According to PET-MAD-S 1.6 (machine-learned potential), an AlB2-type YSi2(10-11) slab (13.1 Å thin film) has a surface energy of 0.67 J/m².
At the HISS level, a Mo2CSi(11-20) slab [P-6m2, #187] (4.4 Å thin film) shows a calculated band gap of 0.00 eV.
At the v2-sregTM level, a Ta8Pt(001) slab [Fmmm, #69] (13.6 Å thin film) shows a work function of 4.84 eV.
According to r2SCAN meta-GGA, a neutral H interstitial (H_i) in orthorhombic Sr2Si [Pnma, #62] (Sr-rich environment, 24 atoms per supercell) has a formation energy of 0.34 eV.
At the r2SCAN+D3(BJ)-ATM level, a Ru substitutional on Cu (RuCu) (next to 4 Al and 4 Cu) in D03 Cu3Al (1 in every 24 substituted) shows a density of states within about 0.4 eV of the Fermi level of 0.237 states/eV per atom.
At the LAK level, In3AlSb2As2 [Amm2, #38] (remark: doubtful: it includes the strain energy of another functional's geometry) shows an energy of mixing from In3AlSb4 and In3AlAs4 in the Amm2 structure of 34.31 meV/atom.
According to PET-MAD-S 1.6 (machine-learned potential), an YRuRhSn(110) slab [F-43m, #216] (6.9 Å thin film) has a surface energy of 1.47 J/m².
According to MACE-MPA-0 (machine-learned potential), a neutral vacancy on the Sb sublattice (VSb) (next to 2 Fe and 8 Zr) in Zr10FeSb5 [C2, #5] (32-site supercell, all Δμ = 0 relative to the elemental phases) has a formation energy of 3.44 eV.